O vacancy near the interface of SiO2 deposited on the polar faces of GaN, GaN(0001)/a-SiO2, Ga face, interface 1, 2.5 Å into a-SiO2, site coordinated by 2 Si / TASK (remark: one site in one model; a lower state of another sort isn't counted; the defect moves or rebonds away from this site; a charge may be bound only by the small cell; the same calculation in HSE06 missed its lab check) / effective correlation energy U (charge +1) -1.55 eV
bixbyite In2O3, Mg_In, charge 0, spin 1/2, on the In site with 6 O at a mean 2.19 Å, about C2 symmetry, nucleus: O with 1 Mg at 2.09 Å and 3 In at 2.22 to 2.49 Å, with the most spin, mean of 2 alike / DD-PBE0 on HSE06 geometries (remark: a lower, rearranged state exists) / isotropic ¹⁷O hyperfine coupling a -53.7 MHz / axial ¹⁷O hyperfine coupling b (A∥ = a + 2b) -72.9 MHz / quadrupole coupling eQVzz/h of ¹⁷O -7.40 MHz / net spin on the atom (in its Voronoi cell) 0.466 electrons
amorphous InGaZnO4 of low density (5.24 g/cm³), In atom (bonded to 6 O; 3.83 Å from the defect) (the higher in coupling of 2 such) at an O vacancy holding one H (charge +1; as H on metal; the missing O was bonded to 2 In and 1 Zn; nearest metals In at 2.0 Å, In at 2.1 Å, Zn at 2.2 Å, Zn at 3.1 Å and Ga at 3.2 Å) / r²SCAN (remark: such values missed their lab check, which had only other elements; a learned potential made the glass) / quadrupole coupling C_Q of ¹¹⁵In 67 MHz / field-gradient asymmetry η 0.81
a 4-layer stack of BN in Ab Bc Ca Ab stacking, sites lettered from the bottom, anions in capitals, in an applied vertical field D/ε0, positive upward, atoms held fixed, steps are vacuum above minus below, without the applied field's own drop / DFT-LDA (remark: not checked against measurements) / electrostatic potential step at 2 V/nm 2112.7 mV
amorphous indium gallium oxide with an atomic In:Ga ratio of 1:5, O atom (bonded to 1 In and 3 Ga at 1.86 to 2.32 Å), quenched sample no. 2, free of defects / LAK on r²SCAN geometries (remark: such values missed their lab check; a learned potential made the glass) / quadrupole coupling C_Q of ¹⁷O -2.57 MHz
intermediate in the aqueous cleavage of the Si-Cl bond of SiH(SiH3)2-Cl (a cluster model of silicon after a halogen's etch) by water (helped by HF), 3 further explicit waters, etchant at 1 mol/L, associative path; at this point: adduct / ωB97M-V/SMD//B3LYP-D4 / Si-Cl Wiberg bond order (bond to the leaving group) 0.43 / intrinsic atomic orbital charge on the central Si 0.52 e / intrinsic atomic orbital charge on the leaving Cl -0.63 e / Si-O Wiberg bond order (new bond) 0.39
amorphous In-Ga-Zn oxide (In:Ga:Zn = 1:1:2), O atom (bonded to 1 Ga and 2 Zn; to 1 In, 1 Ga and 2 Zn without the defect; 2.75 Å from the defect) at interstitial H (charge -1; as H on metal; nearest metals Zn at 1.7 Å, In at 1.9 Å, Zn at 2.7 Å, Ga at 2.9 Å and Zn at 3.4 Å) / r²SCAN (remark: not checked against measurements; a learned potential made the glass; usually not the lowest form at this charge; includes a lasting rearrangement of the glass; without the cell's charged background, about 0.2 eV higher per unit of positive charge; with the core hole its sign may differ) / initial-state O 1s binding-energy shift (relative to its element's mean in the defect-free film) 0.09 eV / initial-state O 1s binding-energy shift (relative to the same atom without the defect) -0.17 eV
rutile SnO2 in P42/mnm, Mg on Sn's site, charge +1, spin 3/2, about Cs symmetry, nucleus: Sn with 6 O at 2.02 to 2.08 Å, 3.61 Å from the atom with the most spin, mean of 2 alike / HSE (remark: a lower, rearranged state exists; the ground state is unsure) / net spin on the atom (in its Voronoi cell) -0.001 electrons / net d spin on the atom (in its PAW sphere) 0.001 electrons
dried amorphous SiO2, with strained, exposed Si and 1.4 free OH per nm², O atom (bonded to C and Si) of intact adsorbed Si(nPr)(OMe)3, coverage 0.69 per nm² / HSE06 ΔSCF on r²SCAN+rVV10 geometries (remark: not checked against measurements; one small patch, and a learned potential made the glass; the surface is metastable, as it has a lower form) / core-level O 1s binding-energy shift (relative to O bonded to C and Si in gaseous Si(nPr)(OMe)3) 0.72 eV
CH3CH2CHC* → CH3CHCHC* + H* on C49 TiSi2(021) (Si-terminated, a < c < b setting) / r²SCAN+rVV10//rev-vdW-DF2 (remark: the same calculation in rev-vdW-DF2 missed its lab check) / activation barrier from the adsorbed reactant 0.85 eV
a-Si3N4 with an areal density of 4.3 per nm² for NH2 and 4.3 per nm² for NH, reaction N-H* + HfCp(NMe2)3 → N-Hf(C5H5)(NMe2)2* + HNMe2 (HfCp(NMe2)3 = (cyclopentadienyl)tris(dimethylamido)hafnium) at a full inhibitor layer of 2,2,6,6-tetramethyl-3,5-heptanedione (enol) (bound by Hthd + NH2* → C11H19O2* + NH3; 1.7 per nm²), cell footprint 1.16 nm² / ωB97M-V//r²SCAN+rVV10 (remark: not checked against measurements; from a constrained structure, not a true saddle; its edge-sharing tetrahedra may be unusually reactive; one patch of a glass that a learned potential made; the slab has a lower form) / transition-state energy (relative to the separated reactants) 6.35 eV / activation barrier (from the adsorbed state) 7.21 eV / shift of the transition-state energy by the inhibitor (inhibited less uninhibited surface, each at its best site) 6.89 eV
Mo-doped Cu Σ5 (210)[001] symmetric tilt grain boundary (fcc), preferred segregation site, areal solute density 1/0.86 nm⁻² / r²SCAN / shortest Mo-Cu distance from the solute 2.63 Å / Bader charge of the Mo solute 0.62 e / Hirshfeld magnetic moment of the Mo solute 1.40 μB / Voronoi volume of the Mo solute 14.0 Å³
Ti-substituted Hf0.5Zr0.5O2 with the tetragonal P42/nmc structure and an Ti cation fraction of 37.5%, fully relaxed, single Ti12Hf10Zr10O64 SQS / r²SCAN+rVV10 (remark: the tetragonal cell is distorted, and is tetragonal only on average) / volume per cation site 32.43 Å³
the aqueous cleavage of the Si-O bond of Si(OH)3-OH by HF with HCl, 3 further explicit waters, etchant at 1 mol/L, its parts already together, associative path / DLPNO-CCSD(T)/CBS//B3LYP-D4 plus ωB97M-V/SMD solvation (remark: this method missed its lab check; the change with temperature is unreliable) / log10 of the Eyring rate per bond in s⁻¹ (80 °C, 1 mol/L of preassociated etchant) 2.4
the gas-phase dissociative ionization e⁻ + MoMe → Mo⁺ + CH3 + 2 e⁻ / r²SCAN-D4//ωB97X-D3(BJ) (remark: not checked against measurements) / thermochemical threshold energy at 0 K 9.42 eV
gas-phase reaction ZnMe(OMe) → ZnHMe + HCHO / ωB97M(2)//PBE0-D3(BJ) (remark: not checked against measurements) / reaction enthalpy at 298 K 123.9 kJ/mol